First-principles data

CH3OH on Ru(10-15) + 2.4 Me-amd/nm² precoverage, 1.69 nm² cell, Me-amd: N,N'-dimethylacetamidinate; rev-vdW-DF2; Bader net charge Q_ads: -0.02 e; ΔWF on adsorption: -0.08 eV; highest unscaled harmonic adsorbate frequency ω_max: 3256 cm⁻¹
HfI4 adsorbate on a bare m-HfO2(-111) slab, molecular adsorption, coverage 0.76 nm⁻²; r2SCAN+rVV10; sum of the net atomic Bader charges over the adsorbate: -0.03 e; adsorption-induced vacuum level shift: 0.88 eV
C(CH)CCCCH(O) ring adsorbed on Ir(100); rev-vdW-DF2; Bader net charge Q_ads: -1.30 e; adsorbate-induced work function change, one adsorbate per 1.19 nm²: -0.47 eV; highest unscaled harmonic adsorbate frequency ω_max: 3002 cm⁻¹
H2O adsorbate on Rh(211) predosed with 1.7 hfac per square nanometre, 1.78 nm² cell, hfac: hexafluoroacetylacetonate; rev-vdW-DF2 (remark: the layer rearranges into a lower form than its reference; the search may have missed a lower arrangement of the layer); Bader net charge Q_ads: 0.11 e; ΔWF on adsorption: -0.17 eV; highest unscaled harmonic adsorbate frequency ω_max: 3610 cm⁻¹
HCO* on Al/Ru-terminated RuAl(110); rev-vdW-DF2; Bader net charge Q_ads: -0.95 e; adsorbate-induced work function change, one adsorbate per 1.01 nm²: 0.00 eV; highest unscaled harmonic adsorbate frequency ω_max: 2921 cm⁻¹
CH4 adsorbed on Co/Si-terminated CoSi(100) precovered with 6.8 CH3 per nm², 1.17 nm² cell; rev-vdW-DF2; Bader net charge Q_ads: -0.01 e; ΔWF on adsorption: -0.04 eV; highest unscaled harmonic adsorbate frequency ω_max: 3054 cm⁻¹
Hf(NMe2)4 adsorbed on Ge(111), with one Cl on each top Ge atom, molecular adsorption, coverage 0.80 nm⁻²; r2SCAN+rVV10 (remark: the gap nearly closes, so it's sensitive to the cell and method); sum of the net atomic Bader charges over the adsorbate: 0.12 e; adsorption-induced vacuum level shift: -0.43 eV
atomic N adsorbed on hydroxylated MgO(111), with 13.1 bridging OH per nm², coverage of 1.09 × 10¹⁴ cm⁻²; r2SCAN+rVV10 (remark: at best metastable, as a reacted form is lower in r2SCAN+rVV10); sum of the net atomic Bader charges over the adsorbate: -0.04 e; adsorption-induced vacuum level shift: 0.14 eV; adsorbate spin magnetic moment from Hirshfeld partitioning (absolute value): 2.85 μB
Co(CO)3(NO) on Si-terminated CoSi2(111) with 2.7 preadsorbed N(CH3)2 per nm², periodic surface cell of 1.12 square nanometres; rev-vdW-DF2; Bader net charge Q_ads: -0.15 e; ΔWF on adsorption: 0.33 eV; highest unscaled harmonic adsorbate frequency ω_max: 2044 cm⁻¹
H2 adsorbed on a free monolayer of WS2, coverage 0.72 per nm², intact; r2SCAN+rVV10; sum of the net atomic Bader charges over the adsorbate: 0.00 e; adsorption-induced vacuum level shift: -0.01 eV
WF6 adsorbed on Si-terminated tetragonal WSi2(112) precovered with 6.4 Cl per nm², 1.24 nm² cell; rev-vdW-DF2 (remark: the surface itself rearranges; the layer has a lower arrangement that the search missed; may include a further rebuilding of the surface); Bader net charge Q_ads: -0.13 e; ΔWF on adsorption: 0.22 eV; highest unscaled harmonic adsorbate frequency ω_max: 695 cm⁻¹
H2 adsorbed on a (110) molybdenum surface already carrying 1.7 acetylacetonate groups per square nanometer, 1.75 nm² cell, acac: acetylacetonate; rev-vdW-DF2 (remark: the search may have missed a lower arrangement of the layer); Bader net charge Q_ads: -0.15 e; ΔWF on adsorption: -0.04 eV; highest unscaled harmonic adsorbate frequency ω_max: 2510 cm⁻¹
MoO2Cl2/H2S-precovered zinc-blende ZnS(110) (one H2S per top Zn, 33% split into SH and H), molecular adsorption, coverage 0.82 nm⁻²; r2SCAN+rVV10; sum of the net atomic Bader charges over the adsorbate: -0.21 e; adsorption-induced vacuum level shift: 0.58 eV
SiH3Cl adsorbed on Ni/Si-terminated NiSi(111) precovered with 6.9 Cl per nm², 1.16 nm² cell; rev-vdW-DF2; Bader net charge Q_ads: 0.00 e; ΔWF on adsorption: 0.15 eV; highest unscaled harmonic adsorbate frequency ω_max: 2197 cm⁻¹